{"compound": "orthorhombic La2TeS2", "space_group": "Fddd", "method": "AM05", "remark": "doubtful: it includes the strain energy of another functional's geometry", "formation energy referenced to the Fddd phases of La2Te3 and La2S3 [meV per atom]": -12.30}